First-principles data

HSE06 run on Zn₃In₂Se₆ in R3, #146, +0.75% uniaxial strain along [11-20] finished: electron effective mass = 0.15 electron masses
v2-sregTM run on CaMg2Hg3O6 in C2/m finished: calculated band gap = 2.28 eV